First-principles data

Si-for-Mo substitution at the commensurate tetragonal MoSi2(110)/β-Si3N4(0001) interface, one antisite atom per 0.53 nm², matched at 3:1 surface cells, rotated by 29.9°, Si3N4 strained by 3.1% and 2.8% by DFT-PBEsol (remark: not checked against measurements; an idealized interface, with no sites tried inside the Si3N4; the two sides sheared, so it depends on the coverage) → segregation energy from a substitutional site in bulk MoSi2 (negative if bound) (most stable site) -3.83 eV